cubic Y2O3 [Ia-3], interstitial Cl, in the lowest form on its migration path | DFT-HSE06 (remark: a rival form or path lies close; not checked against measurements) | min eig(Pij), elastic dipole tensor, q = -1, EF − E_VBM = 0 (positive for expansion) 9.0 eV | second-largest principal value of the elastic dipole tensor Pij at q = -1 with the Fermi level at the valence band edge (positive sign for expansion) 16.6 eV | largest eigenvalue of the defect force-dipole tensor at charge -1, with the Fermi level at the valence band edge (positive when the defect expands the lattice) 27.0 eV
HfZrO4 [Pc], interstitial Cu, an ordered alloy, in the lowest form on its migration path | DFT-HSE06 (remark: a rival form or path lies close; the supercell may bias an open shell's anisotropy; not checked against measurements) | min eig(Pij), elastic dipole tensor, q = +2, EF − E_VBM = 0 (positive for expansion) 10.8 eV | second-largest principal value of the elastic dipole tensor Pij at q = +2 with the Fermi level at the valence band edge (positive sign for expansion) 11.5 eV | largest eigenvalue of the defect force-dipole tensor at charge +2, with the Fermi level at the valence band edge (positive when the defect expands the lattice) 24.2 eV
tetragonal ZrSiO4 [I41/amd, no. 141], pair made of an O monovacancy and a H interstitial, in its lowest form at each charge | DFT-r2SCAN (remark: not checked against measurements) | min eig(Pij), elastic dipole tensor, q = -1, EF − E_VBM = 0 (positive for expansion) -7.8 eV | second-largest principal value of the elastic dipole tensor Pij at q = -1 with the Fermi level at the valence band edge (positive sign for expansion) -0.4 eV | largest eigenvalue of the defect force-dipole tensor at charge -1, with the Fermi level at the valence band edge (positive when the defect expands the lattice) 5.8 eV
sapphire (Al2O3), Zn substituting for Al, in its lowest form at each charge | HSEsol (remark: not checked against measurements) | min eig(Pij), elastic dipole tensor, q = -1, EF − E_VBM = 0 (positive for expansion) 2.3 eV | second-largest principal value of the elastic dipole tensor Pij at q = -1 with the Fermi level at the valence band edge (positive sign for expansion) 12.6 eV | largest eigenvalue of the defect force-dipole tensor at charge -1, with the Fermi level at the valence band edge (positive when the defect expands the lattice) 12.6 eV
InGaZnO4 [P2/m], Al on Ga's site next to N on O's site, with its cations ordered, in its lowest form at each charge | DFT-HSE06 (remark: the supercell may bias an open shell's anisotropy; not checked against measurements) | min eig(Pij), elastic dipole tensor, q = +2, EF − E_VBM = 0 (positive for expansion) 0.1 eV | second-largest principal value of the elastic dipole tensor Pij at q = +2 with the Fermi level at the valence band edge (positive sign for expansion) 8.6 eV | largest eigenvalue of the defect force-dipole tensor at charge +2, with the Fermi level at the valence band edge (positive when the defect expands the lattice) 17.9 eV
ZnO, As substituting for Zn, in its lowest form at each charge | DFT-HSE06 (remark: not checked against measurements) | min eig(Pij), elastic dipole tensor, q = +1, EF − E_VBM = 0 (positive for expansion) 5.0 eV | second-largest principal value of the elastic dipole tensor Pij at q = +1 with the Fermi level at the valence band edge (positive sign for expansion) 5.0 eV | largest eigenvalue of the defect force-dipole tensor at charge +1, with the Fermi level at the valence band edge (positive when the defect expands the lattice) 10.2 eV
AlN, Co interstitial, in the lowest form on its migration path | DFT-r2SCAN (remark: the supercell may bias an open shell's anisotropy; not checked against measurements) | min eig(Pij), elastic dipole tensor, q = +1, EF − E_VBM = 0 (positive for expansion) 10.0 eV | second-largest principal value of the elastic dipole tensor Pij at q = +1 with the Fermi level at the valence band edge (positive sign for expansion) 10.0 eV | largest eigenvalue of the defect force-dipole tensor at charge +1, with the Fermi level at the valence band edge (positive when the defect expands the lattice) 13.1 eV
baddeleyite-type HfO2, pair made of Mg substituting for Hf and N substituting for O, in its lowest form at each charge | DFT-r2SCAN (remark: the supercell may bias an open shell's anisotropy; not checked against measurements) | min eig(Pij), elastic dipole tensor, q = +2, EF − E_VBM = 0 (positive for expansion) 2.0 eV | second-largest principal value of the elastic dipole tensor Pij at q = +2 with the Fermi level at the valence band edge (positive sign for expansion) 8.7 eV | largest eigenvalue of the defect force-dipole tensor at charge +2, with the Fermi level at the valence band edge (positive when the defect expands the lattice) 10.3 eV
monoclinic Ga2O3, Cl substituting for O, in its lowest form at each charge | DD-r2SCAN (remark: not checked against measurements) | min eig(Pij), elastic dipole tensor, q = +1, EF − E_VBM = 0 (positive for expansion) 9.2 eV | second-largest principal value of the elastic dipole tensor Pij at q = +1 with the Fermi level at the valence band edge (positive sign for expansion) 11.4 eV | largest eigenvalue of the defect force-dipole tensor at charge +1, with the Fermi level at the valence band edge (positive when the defect expands the lattice) 16.4 eV
β-Si3N4, antisite Si on the N sublattice, in its lowest form at each charge | DFT-r2SCAN (remark: not checked against measurements) | min eig(Pij), elastic dipole tensor, q = -1, EF − E_VBM = 0 (positive for expansion) 3.7 eV | second-largest principal value of the elastic dipole tensor Pij at q = -1 with the Fermi level at the valence band edge (positive sign for expansion) 23.1 eV | largest eigenvalue of the defect force-dipole tensor at charge -1, with the Fermi level at the valence band edge (positive when the defect expands the lattice) 31.5 eV
4H-SiC [P63mc, no. 186], Cl substituting for C, in its lowest form at each charge | DFT-HSE06 (remark: not checked against measurements) | min eig(Pij), elastic dipole tensor, q = +2, EF − E_VBM = 0 (positive for expansion) 9.3 eV | second-largest principal value of the elastic dipole tensor Pij at q = +2 with the Fermi level at the valence band edge (positive sign for expansion) 18.5 eV | largest eigenvalue of the defect force-dipole tensor at charge +2, with the Fermi level at the valence band edge (positive when the defect expands the lattice) 20.7 eV
Si, pair made of a substitutional B impurity and a substitutional Ga impurity, in its lowest form at each charge | DD-r2SCAN | min eig(Pij), elastic dipole tensor, q = -1, EF − E_VBM = 0 (positive for expansion) -11.7 eV | second-largest principal value of the elastic dipole tensor Pij at q = -1 with the Fermi level at the valence band edge (positive sign for expansion) -6.3 eV | largest eigenvalue of the defect force-dipole tensor at charge -1, with the Fermi level at the valence band edge (positive when the defect expands the lattice) -6.3 eV